When bis(cyclopentadienyl)dihydridomolybdenum adsorbed on a-SiO2 with an OH site density of 4.1 sites/nm² (cell footprint 1.45 nm²) is calculated with transition-state theory on r2SCAN+rVV10 (remark: not checked against measurements; one patch of a glass that a learned potential made; the slab has a lower form), the Arrhenius E_a for molecular desorption at 250 °C is 1.12 eV, the lg(A/s⁻¹) for desorption of the undissociated molecule, T = 250 °C is 17.3, the 150 °C rate constant for desorption as the intact molecule, as log10(k/s⁻¹) is 3.9, the 250 °C rate constant for desorption as the intact molecule, as log10(k/s⁻¹) is 6.5, the 350 °C rate constant for desorption as the intact molecule, as log10(k/s⁻¹) is 8.2 and the 450 °C rate constant for desorption as the intact molecule, as log10(k/s⁻¹) is 9.4.

When the reaction Mo(MeCp)(CO)2(NO) → Mo(MeCp)(CO)(NO)* + CO (Mo(MeCp)(CO)2(NO) = dicarbonyl(methylcyclopentadienyl)(nitrosyl)molybdenum) on TiN(111), with a full layer of O in the places of the next N, and H on one O in three (0.93 nm² cell, gas at 10 Pa) is calculated with transition-state theory on optB88-vdW//r2SCAN+rVV10 (remark: r2SCAN+rVV10 missed its lab check on sticking probabilities; with estimated vibrations), the log10 k_fwd (k_fwd in s⁻¹, adsorbed reactant) at 250 °C is -4.0.

When gaseous SnBrI2 (name: bromodiiodotin) is calculated with B2GP-PLYP-D3(BJ)//ωB97X-D3(BJ) (remark: not checked against measurements; probably a little low, as the bonds to iodine come out too short), the electron affinity (vertical) is 3.18 eV and the anion VDE is 4.12 eV.

When the gas-phase reaction CH2C(OH)CHCO → CH2C(O)CHCO + H is calculated with r2SCAN-D4//PBE0-D3(BJ) (remark: not checked against measurements), the reaction enthalpy at 298 K is 315.7 kJ/mol.

When the reaction [C2H2N3]H* + MoCl5 → [C2H2N3]MoCl4* + HCl at a full inhibitor layer of 1,2,4-triazole (bound by triazole + OH* → C2H2N3* + H2O; 2.7 per nm²) on amorphous Al2O3 with 7.2 OH per nm² (1.11 nm² cell) is calculated with optB88-vdW//r2SCAN+rVV10 (remark: not checked against measurements; one patch of a glass that a learned potential made; the slab has a lower form), the transition-state energy relative to the separated reactants is 1.00 eV, the activation barrier relative to the adsorbed state is 2.75 eV and the reaction energy to the fully separated products, referenced to the separated reactants is 0.69 eV.

When a vacancy of W beside a vacancy of S in free-standing monolayer 2H-WS2 is calculated with r2SCAN+rVV10, the ground-state charge for electron chemical potential at midgap is 0.00 e.

When the reaction GeH4(g) + Cl* → H* + GeH3Cl(g) (exchange with a surface group; the two bonds swap partners) at a surface Si atom on chlorine-passivated silicon (001) 2×1 surface at +1.5% strain parallel to the surface (cell cross-section 2.44 nm² parallel to the surface) is calculated with transition-state theory on rev-vdW-DF2//r2SCAN+rVV10 (remark: not checked against measurements), the base-10 logarithm of the per-site rate (s⁻¹, per free site) of barrier crossing from the gas at 1 Torr and 400 °C is -7.5, the base-10 logarithm of the per-site rate (s⁻¹, per free site) of barrier crossing from the gas at 1 Torr and 600 °C is -5.0, the base-10 logarithm of the per-site rate (s⁻¹, per free site) of barrier crossing from the gas at 1 Torr and 800 °C is -3.4 and the base-10 logarithm of the per-site rate (s⁻¹, per free site) of barrier crossing from the gas at 1 Torr and 1000 °C is -2.3.

When the reaction C6H6* → cyclo[CCHCHCHCHCH]* + H* on Si-terminated Mo3Si(110) is calculated with harmonic transition-state theory on RPBE//rev-vdW-DF2, the log10 k_b (s⁻¹ per site, unit coverages) at 300 °C is 11.2 and the common logarithm of the reaction probability per molecule striking the surface from the gas at 300 °C is -13.7.